formula, system, functional, remark, result
one He atom on free-standing pristine monolayer 1H-MoSe2, at the transition state for passing through, r2SCAN+rVV10, -, harmonic wavenumber of the guest with the sheet held still (highest mode) 811 cm-1; harmonic wavenumber of the guest with the sheet held still (2nd highest mode) 572 cm-1; imaginary wavenumber along the path with the sheet held still 210 cm-1
one B atom on free-standing 1H-MoS2 monolayer containing one O_S substitution in the upper S sublayer, where it lands from above, r2SCAN+rVV10, within the noise, harmonic wavenumber of the guest with the sheet held still (2nd highest mode) 86 cm-1; harmonic wavenumber of the guest with the sheet held still (3rd highest mode) 74 cm-1
individual C atom on an unsupported graphene layer without defects, at the transition state for passing through, r2SCAN+rVV10, bonds of the sheet break open; changing places with one of the sheet's atoms may be far easier; changing places with one of the sheet's atoms is probably far easier, harmonic wavenumber of the guest with the sheet held still (highest mode) 1586 cm-1; harmonic wavenumber of the guest with the sheet held still (2nd highest mode) 537 cm-1; harmonic wavenumber of the guest with the sheet held still (3rd highest mode) 253 cm-1
one S atom on suspended single-layer hexagonal BN containing a one-ring (six-atom) vacancy with 6 edge atoms each passivated by a single H, where it lands, r2SCAN+rVV10, -, harmonic wavenumber of the guest with the sheet held still (highest mode) 389 cm-1; harmonic wavenumber of the guest with the sheet held still (2nd highest mode) 202 cm-1; harmonic wavenumber of the guest with the sheet held still (3rd highest mode) 170 cm-1
one P atom on free-standing pristine monolayer 1H-MoS2, where it lands, r2SCAN+rVV10, -, harmonic wavenumber of the guest with the sheet held still (highest mode) 388 cm-1; harmonic wavenumber of the guest with the sheet held still (2nd highest mode) 107 cm-1
one H atom on free-standing graphene with a six-atom hole (one ring) whose 6 rim atoms each carry one H, where it lands, r2SCAN+rVV10, -, harmonic wavenumber of the guest with the sheet held still (highest mode) 2837 cm-1; harmonic wavenumber of the guest with the sheet held still (2nd highest mode) 1194 cm-1; harmonic wavenumber of the guest with the sheet held still (3rd highest mode) 1108 cm-1
"single H atom on free-standing 1H-WS2 (monolayer), two S vacancies, one per face, at the shortest possible distance", where it lands, r2SCAN+rVV10, -, harmonic wavenumber of the guest with the sheet held still (highest mode) 1211 cm-1; harmonic wavenumber of the guest with the sheet held still (2nd highest mode) 1000 cm-1; harmonic wavenumber of the guest with the sheet held still (3rd highest mode) 816 cm-1